{"formula": "gamma-indium monoselenide", "case": "-1.2% (0001) biaxial strain", "xc": "PET-OMat-S+D3(BJ) (machine-learned potential)", "total energy per atom referenced to zero strain [meV atom⁻¹]": 1.989, "direction-averaged in-plane stress σ_ip (positive for tension) [GPa]": -0.916}
{"formula": "orthorhombic Ca₃SeC₃", "sg": "Cmmm, orthorhombic", "case": "uniaxial [010] strain of +0.5%", "xc": "DFT (r2SCAN)", "total energy per atom referenced to zero strain [meV atom⁻¹]": 0.266, "σ (uniaxial, tension positive) [GPa]": 0.807}
{"formula": "rhombohedral BiOsBa₂O₆", "sg": "R3̄, rhombohedral", "case": "uniaxial [11̄00] strain of +0.75%", "xc": "MACE-MPA-0 (machine-learned potential)", "remark": "not the ground state", "total energy per atom referenced to zero strain [meV atom⁻¹]": 0.177, "σ (uniaxial, tension positive) [GPa]": 0.536}
{"formula": "CsInBr2", "sg": "R-3m", "case": "+1.5% biaxial strain in the (0001) plane", "xc": "LAK", "total energy per atom referenced to zero strain [meV atom⁻¹]": 0.911, "direction-averaged in-plane stress σ_ip (positive for tension) [GPa]": 0.242}
{"formula": "orthorhombic B₅N₃PAs", "sg": "Imm2, orthorhombic", "case": "+1.5% (100) biaxial strain", "xc": "PET-OMAD-S (machine-learned potential)", "total energy per atom referenced to zero strain [meV atom⁻¹]": 5.981, "direction-averaged in-plane stress σ_ip (positive for tension) [GPa]": 7.657}
{"formula": "monoclinic ordered BaTe₀.₆S₀.₂Se₀.₂", "sg": "Cm, monoclinic", "case": "+5.4% shear deformation between [001] and [010]", "xc": "DFT-PBEsol", "total energy per atom referenced to zero strain [meV atom⁻¹]": 9.974, "shear stress [GPa]": 1.549}
{"formula": "α-quartz germanium dioxide", "case": "under uniaxial strain of +1.6% in the [11̄00] direction, other dimensions fixed", "xc": "rigid-ion Morse (force field)", "total energy per atom referenced to zero strain [meV atom⁻¹]": 0.688, "σ (uniaxial, tension positive) [GPa]": 0.863}
{"formula": "orthorhombic magnesium orthosilicate", "sg": "Cmc2₁, orthorhombic", "case": "+2.4% (001) biaxial strain", "xc": "DFT (r2SCAN)", "total energy per atom referenced to zero strain [meV atom⁻¹]": 11.16, "direction-averaged in-plane stress σ_ip (positive for tension) [GPa]": 7.995}
{"formula": "Cd2HgZnSe4", "sg": "Cm", "case": "+1.6% biaxial strain in the (001) plane", "xc": "DFT (r2SCAN)", "total energy per atom referenced to zero strain [meV atom⁻¹]": 2.701, "direction-averaged in-plane stress σ_ip (positive for tension) [GPa]": 0.984}
{"formula": "paraelectric barium aluminate", "case": "+1.8% shear deformation between [11̄00] and [0001]", "xc": "PET-OMAD-S (machine-learned potential)", "total energy per atom referenced to zero strain [meV atom⁻¹]": 0.205, "shear stress [GPa]": 0.287}
{"formula": "CoBiS", "sg": "Pmn21", "case": "+2.25% biaxial strain in the (010) plane, other dimensions held", "xc": "hybrid DFT (HSE06)", "total energy per atom referenced to zero strain [meV atom⁻¹]": 13.62, "direction-averaged in-plane stress σ_ip (positive for tension) [GPa]": 5.045}
{"formula": "rhombohedral ordered MgSe₀.₅Te₀.₅", "sg": "R3m, rhombohedral", "case": "-2.4% (0001) biaxial strain", "xc": "PET-OMat-S (machine-learned potential)", "total energy per atom referenced to zero strain [meV atom⁻¹]": 7.676, "direction-averaged in-plane stress σ_ip (positive for tension) [GPa]": -1.701}
{"formula": "monoclinic ordered In₀.₇₅Ga₀.₂₅P₀.₇₅As₀.₂₅", "sg": "Pm, monoclinic", "case": "biaxially strained by -2.25% in the (001) plane, cell otherwise fixed", "xc": "DFT (r2SCAN)", "total energy per atom referenced to zero strain [meV atom⁻¹]": 13.64, "direction-averaged in-plane stress σ_ip (positive for tension) [GPa]": -4.082}
{"formula": "hexagonal CdBaOSe", "sg": "P6₃mc, hexagonal", "case": "-0.75% (0001) biaxial strain", "xc": "rMS-RPBEl", "total energy per atom referenced to zero strain [meV atom⁻¹]": 1.058, "direction-averaged in-plane stress σ_ip (positive for tension) [GPa]": -0.654}
{"formula": "tetragonal CuCsC₂", "sg": "P4₂/mmc, tetragonal", "case": "uniaxial [110] strain of +1.5%", "xc": "r²SCAN+D3(BJ)", "total energy per atom referenced to zero strain [meV atom⁻¹]": 0.084, "σ (uniaxial, tension positive) [GPa]": 0.067}
{"formula": "2H beta-gallium selenide", "case": "uniaxial [11̄00] strain of -0.75%", "xc": "r²SCAN+D3(BJ)", "total energy per atom referenced to zero strain [meV atom⁻¹]": 0.413, "σ (uniaxial, tension positive) [GPa]": -0.724}
{"formula": "monoclinic NiZrHfS₄", "sg": "Cm, monoclinic", "case": "+2% (001) biaxial strain", "xc": "DFT (r2SCAN)", "total energy per atom referenced to zero strain [meV atom⁻¹]": 7.928, "direction-averaged in-plane stress σ_ip (positive for tension) [GPa]": 3.194}
{"formula": "Rh2O3(II)-type indium oxide", "case": "uniaxial [010] strain of +1.5%", "xc": "CHGNet 0.3.0 (machine-learned potential)", "total energy per atom referenced to zero strain [meV atom⁻¹]": 1.262, "σ (uniaxial, tension positive) [GPa]": 2.237}
{"formula": "In2Te", "sg": "C2/m", "case": "-3% biaxial strain in the (001) plane", "xc": "hybrid DFT (HSE06)", "remark": "doubtful", "total energy per atom referenced to zero strain [meV atom⁻¹]": 13.83, "direction-averaged in-plane stress σ_ip (positive for tension) [GPa]": -1.570}
{"formula": "rhombohedral ordered SnSe₀.₇₅Te₀.₂₅", "sg": "R3̄m, rhombohedral", "case": "+1.5% (0001) biaxial strain", "xc": "PET-OMat-S (machine-learned potential)", "total energy per atom referenced to zero strain [meV atom⁻¹]": 2.222, "direction-averaged in-plane stress σ_ip (positive for tension) [GPa]": 0.792}
{"formula": "tetragonal ordered Mg₀.₂Cd₀.₄Hg₀.₄Se", "sg": "I4̄m2, tetragonal", "case": "uniaxial [110] strain of -1.2%", "xc": "DFT (r2SCAN)", "total energy per atom referenced to zero strain [meV atom⁻¹]": 0.301, "σ (uniaxial, tension positive) [GPa]": -0.276}
{"formula": "AgInGeSe4", "sg": "I-4", "case": "+1.5% uniaxial strain along [001]", "xc": "DFT (LDA)", "total energy per atom referenced to zero strain [meV atom⁻¹]": 0.602, "σ (uniaxial, tension positive) [GPa]": 0.529}
{"formula": "BaSiO3", "sg": "R-3m", "case": "-1.5% uniaxial strain along [1-100]", "xc": "DFT (r2SCAN)", "total energy per atom referenced to zero strain [meV atom⁻¹]": 2.026, "σ (uniaxial, tension positive) [GPa]": -3.692}
{"formula": "SrAl2S4", "sg": "I422", "case": "+1.6% biaxial strain in the (110) plane, other dimensions held", "xc": "DFT-PBEsol", "total energy per atom referenced to zero strain [meV atom⁻¹]": 3.949, "direction-averaged in-plane stress σ_ip (positive for tension) [GPa]": 1.675}
{"formula": "tetragonal BaNaSF", "sg": "P4/nmm, tetragonal", "case": "uniaxial [001] strain of +2.4%", "xc": "DFT (r2SCAN)", "total energy per atom referenced to zero strain [meV atom⁻¹]": 1.762, "σ (uniaxial, tension positive) [GPa]": 1.072}
{"formula": "monoclinic Sn₃Pb₃SeS₅", "sg": "Cm, monoclinic", "case": "biaxially strained by +1.5% in the (100) plane, cell otherwise fixed", "xc": "DFT (LDA)", "total energy per atom referenced to zero strain [meV atom⁻¹]": 3.306, "direction-averaged in-plane stress σ_ip (positive for tension) [GPa]": 1.348}
{"formula": "hexagonal gallium nitride", "case": "+3% shear deformation between [0001] and [11̄00]", "xc": "DFT (r2SCAN)", "total energy per atom referenced to zero strain [meV atom⁻¹]": 3.088, "shear stress [GPa]": 2.880}
{"formula": "rock salt lead telluride", "sg": "Fm3̄m, cubic", "case": "uniaxial [110] strain of +1.5%", "xc": "PET-OMat-S (machine-learned potential)", "total energy per atom referenced to zero strain [meV atom⁻¹]": 0.829, "σ (uniaxial, tension positive) [GPa]": 0.492}
{"formula": "monoclinic CdAg₂GeSeTe₃", "sg": "Cm, monoclinic", "case": "uniaxial [100] strain of -1%", "xc": "DFT (r2SCAN)", "total energy per atom referenced to zero strain [meV atom⁻¹]": 0.383, "σ (uniaxial, tension positive) [GPa]": -0.403}
{"formula": "monoclinic Sn₂AgYS₄", "sg": "P2/m, monoclinic", "case": "uniaxial [001] strain of -2%", "xc": "PET-OMat-S (machine-learned potential)", "total energy per atom referenced to zero strain [meV atom⁻¹]": 1.729, "σ (uniaxial, tension positive) [GPa]": -1.135}
{"formula": "B4 magnesium selenide", "case": "uniaxial [112̄0] strain of -0.75%", "xc": "DFT-PBEsol", "total energy per atom referenced to zero strain [meV atom⁻¹]": 0.196, "σ (uniaxial, tension positive) [GPa]": -0.309}
{"formula": "tetragonal CuLiNaPS₄", "sg": "I4̄, tetragonal", "case": "biaxially strained by +1.6% in the (001) plane, cell otherwise fixed", "xc": "r²SCAN+D3(BJ)", "total energy per atom referenced to zero strain [meV atom⁻¹]": 3.432, "direction-averaged in-plane stress σ_ip (positive for tension) [GPa]": 1.730}